First-principles data

Within r2SCAN meta-GGA, orthorhombic CsReN₂S (space group Pbcm) is found to have a volumetric mass density of 4.45 g/cc and an E_coh per atom of 4.65 eV/atom.
Within r2SCAN meta-GGA, triclinic KLiS₂O₇ (space group P1) is found to have a volumetric mass density of 2.19 g/cc, an energy above the lowest-energy combination of other phases of 33 meV/atom and an E_coh per atom of 4.30 eV/atom.
Tl2PbCl6 (space group P21/c) was studied in r²SCAN+rVV10, where its volumetric mass density equals 5.51 g/cc, its energy above the lowest-energy combination of other phases equals 79 meV/atom and its E_coh per atom equals 2.85 eV/atom.
Within r²SCAN+rVV10, orthorhombic silver indium ditelluride (space group Pmc2₁) is found to have a volumetric mass density of 5.94 g/cc, an energy above the lowest-energy combination of other phases of 9 meV/atom and an E_coh per atom of 3.02 eV/atom. Experiment gives AgInTe2 (I-42d) a cohesive energy of 2.68 eV per atom (heat of atomization). Experiment gives AgInTe2 (chalcopyrite, I-42d) a density of 6.08 g/cm³.
hexagonal Tm₃NiGe₄ (space group P6̄2c) was studied in DFT (PBE), where its volumetric mass density equals 8.77 g/cc, its energy above the lowest-energy combination of other phases equals 64 meV/atom and its density of states at the Fermi level equals 0.43 per eV per atom.
SrFe2S4 (space group I422) was studied in r2SCAN meta-GGA, where its volumetric mass density equals 3.39 g/cc, its energy above the lowest-energy combination of other phases equals -32 meV/atom and its E_coh per atom equals 4.40 eV/atom.
monoclinic Sb₆O₁₃ (space group Cm) was studied in DFT (PBE), where its volumetric mass density equals 5.36 g/cc, its energy above the lowest-energy combination of other phases equals 8 meV/atom and its E_coh per atom equals 4.24 eV/atom.
Within r2SCAN meta-GGA, Be2VN3 (space group P-3m1) is found to have a volumetric mass density of 3.82 g/cc, an energy above the lowest-energy combination of other phases of 160 meV/atom, an E_coh per atom of 5.41 eV/atom and a density of states at the Fermi level of 0.07 per eV per atom.
Within r2SCAN meta-GGA, Tm3AuN (space group Cmcm) is found to have a volumetric mass density of 11.88 g/cc and a density of states at the Fermi level of 0.601 per eV per atom.
Within r²SCAN+rVV10, trigonal Mg₃Ge₂O₅(OH)₄ (space group P31m) is found to have a volumetric mass density of 3.26 g/cc, an energy above the lowest-energy combination of other phases of -9 meV/atom and an E_coh per atom of 4.75 eV/atom.
Within r2SCAN meta-GGA, Zr2OsCu (space group Fm-3m) is found to have a volumetric mass density of 10.36 g/cc, an energy above the lowest-energy combination of other phases of 11 meV/atom, an E_coh per atom of 6.23 eV/atom and a density of states at the Fermi level of 0.58 per eV per atom.
Within r2SCAN meta-GGA, rock-salt thorium monoarsenide is found to have a volumetric mass density of 9.38 g/cc, an energy above the lowest-energy combination of other phases of -232 meV/atom, an E_coh per atom of 6.01 eV/atom and a density of states at the Fermi level of 0.65 per eV per atom.